Calculated properties

CF on a Si(100)-(2×1) slab whose dimers each hold one OH and one H, with all OH on the same side of the row, molecularly adsorbed at 0.85 per nm² / ωB97M-V//r²SCAN+rVV10 (remark: not checked against measurements; the surface is metastable, as it has a lower form; at best metastable, as a reacted form is lower in r2SCAN+rVV10) / E$_{slab}$+ads − E$_{slab}$ − E$_{ads}$,free: 0.08 eV